{"formula": "PbAuF₅", "sg": "C2/c, #15", "xc": "r2SCAN+rVV10", "rigid-layer exfoliation energy [meV/Å^2]": 39.4, "centre-to-centre layer separation in the crystal [Å]": 5.06, "closest interlayer contact distance [Å]": 2.75}
{"formula": "C₁₆H₁₄O₆Zn", "sg": "P2₁, #4", "xc": "r2SCAN+rVV10", "rigid-layer exfoliation energy [meV/Å^2]": 27.3, "centre-to-centre layer separation in the crystal [Å]": 5.32, "closest interlayer contact distance [Å]": 1.66}
{"formula": "WO(Se₂O₅)(SeO₃)", "sg": "Cc, #9", "xc": "r2SCAN+rVV10", "rigid-layer exfoliation energy [meV/Å^2]": 39.8, "centre-to-centre layer separation in the crystal [Å]": 6.25, "closest interlayer contact distance [Å]": 2.66}
{"formula": "SrSb2F10", "sg": "Cc", "xc": "r2SCAN+rVV10", "rigid-layer exfoliation energy [meV/Å^2]": 59.2, "centre-to-centre layer separation in the crystal [Å]": 7.99, "closest interlayer contact distance [Å]": 2.78}
{"formula": "InGa2PaBr8", "sg": "P2/m", "xc": "r2SCAN+rVV10", "rigid-layer exfoliation energy [meV/Å^2]": 12.3, "centre-to-centre layer separation in the crystal [Å]": 4.89, "closest interlayer contact distance [Å]": 3.19}
{"formula": "RbCl₅", "sg": "Cm, #8", "xc": "r2SCAN+rVV10", "rigid-layer exfoliation energy [meV/Å^2]": 13.3, "centre-to-centre layer separation in the crystal [Å]": 7.44, "closest interlayer contact distance [Å]": 3.09}
{"formula": "NaH₂AsO₄·H₂O", "sg": "P2₁/m, #11", "xc": "r2SCAN+rVV10", "rigid-layer exfoliation energy [meV/Å^2]": 146.1, "centre-to-centre layer separation in the crystal [Å]": 5.35, "closest interlayer contact distance [Å]": 1.57}
{"formula": "BiBr₁₁", "sg": "P-1, #2", "xc": "r2SCAN+rVV10", "rigid-layer exfoliation energy [meV/Å^2]": 9.9, "centre-to-centre layer separation in the crystal [Å]": 3.98, "closest interlayer contact distance [Å]": 3.55}
{"formula": "K₃Na₈Fe(NO₃)₂(SO₄)₆·6H₂O", "sg": "R-3, #148", "xc": "r2SCAN+U+rVV10", "rigid-layer exfoliation energy [meV/Å^2]": 72.2, "centre-to-centre layer separation in the crystal [Å]": 8.24, "closest interlayer contact distance [Å]": 1.75}
{"formula": "C₇H₇MgNO₆", "sg": "C2/c, #15", "xc": "r2SCAN+rVV10", "rigid-layer exfoliation energy [meV/Å^2]": 42.5, "centre-to-centre layer separation in the crystal [Å]": 3.38, "closest interlayer contact distance [Å]": 1.72}
{"formula": "C₅H₄N₂O₇U", "sg": "P2₁/c, #14", "xc": "r2SCAN+rVV10", "rigid-layer exfoliation energy [meV/Å^2]": 23.6, "centre-to-centre layer separation in the crystal [Å]": 4.09, "closest interlayer contact distance [Å]": 1.73}
{"formula": "C₁₀H₉CdNO₈", "sg": "P-1, #2", "xc": "r2SCAN+rVV10", "rigid-layer exfoliation energy [meV/Å^2]": 25.6, "centre-to-centre layer separation in the crystal [Å]": 10.79, "closest interlayer contact distance [Å]": 1.79}